Simulation summary

crystal	theory	remark	result
glassy silicon aluminum titanium phosphorus oxide (Si0.36Al0.32Ti0.25P0.07O1.875)	r2SCAN+rVV10	a learned potential made the glass; this method failed its lab check; its conductivities tend to be low	Allen–Feldman κ at 600 K 1.17 W/(m K)
glassy Si22.8O61.4Ca15.7	r2SCAN+rVV10	a learned potential made the glass; this method failed its lab check; its conductivities tend to be low	Allen–Feldman κ at 600 K 0.968 W/(m K)
amorphous Al41Hf34Si25 oxide	r2SCAN+rVV10	a learned potential made the glass; this method failed its lab check; its conductivities tend to be low	Allen–Feldman κ at 600 K 0.970 W/(m K)
glassy silicon yttrium oxide (Si0.77Y0.23O1.885)	r2SCAN+rVV10	a learned potential made the glass; this method failed its lab check; its conductivities tend to be low	Allen–Feldman κ at 600 K 0.880 W/(m K)
amorphous Si49H24N15C12 at 2.322 g/cm³	r2SCAN+rVV10	a learned potential made the glass; this method failed its lab check; its conductivities tend to be low	Allen–Feldman κ at 600 K 0.818 W/(m K)
glassy Te-Se-P (26 at.% Se and 10 at.% P, balance Te)	r2SCAN+rVV10	a learned potential made the glass; this method failed its lab check; its conductivities tend to be low	Allen–Feldman κ at 600 K 0.136 W/(m K)
amorphous Ge34Sb12Te54	r2SCAN+rVV10	a learned potential made the glass; this method failed its lab check; its conductivities tend to be low	Allen–Feldman κ at 100 K 0.152 W/(m K); Allen–Feldman κ at 150 K 0.158 W/(m K); Allen–Feldman κ at 200 K 0.161 W/(m K); Allen–Feldman κ at 250 K 0.162 W/(m K); Allen–Feldman κ at 400 K 0.163 W/(m K); Allen–Feldman κ at 500 K 0.163 W/(m K)
amorphous Ta20Te80 oxide	r2SCAN+rVV10	a learned potential made the glass; this method failed its lab check; its conductivities tend to be low	Allen–Feldman κ at 100 K 0.301 W/(m K); Allen–Feldman κ at 150 K 0.391 W/(m K); Allen–Feldman κ at 200 K 0.455 W/(m K); Allen–Feldman κ at 250 K 0.501 W/(m K); Allen–Feldman κ at 400 K 0.578 W/(m K); Allen–Feldman κ at 500 K 0.603 W/(m K)
glassy silicon magnesium oxide (Si0.56Mg0.44O1.56)	r2SCAN+rVV10	a learned potential made the glass; this method failed its lab check; its conductivities tend to be low	Allen–Feldman κ at 100 K 0.507 W/(m K); Allen–Feldman κ at 150 K 0.734 W/(m K); Allen–Feldman κ at 200 K 0.889 W/(m K); Allen–Feldman κ at 250 K 0.995 W/(m K); Allen–Feldman κ at 400 K 1.17 W/(m K); Allen–Feldman κ at 500 K 1.23 W/(m K)
glassy titanium niobium silicon oxide (Ti0.74Nb0.2Si0.06O2.1)	r2SCAN+rVV10	a learned potential made the glass; this method failed its lab check; its conductivities tend to be low	Allen–Feldman κ at 600 K 1.29 W/(m K)
amorphous Si30Ga26Zn25W19 oxide	r2SCAN+rVV10	a learned potential made the glass; this method failed its lab check; its conductivities tend to be low	Allen–Feldman κ at 600 K 0.642 W/(m K)
glassy Se-As-Ge-Si (29 at.% As, 19 at.% Ge and 11 at.% Si, balance Se)	r2SCAN+rVV10	a learned potential made the glass; this method failed its lab check; its conductivities tend to be low	Allen–Feldman κ at 600 K 0.167 W/(m K)